First-principles data

## MgTaSbO₆ in P3̄1m
r2SCAN+rVV10 results
total magnetic moment per atom: 0.00 μB/atom

## Hf₂Zr₂Mn₆InGa in P2
DFT (r2SCAN) results
total magnetic moment per atom: 0.00 μB/atom

## Ni₂O(OH)₂ in R3̄m
HSE06+D3 results
total magnetic moment per atom: 0.00 μB/atom

## CuRu₂OI₆ in C2/m
r2SCAN+rVV10 results
total magnetic moment per atom: 0.00 μB/atom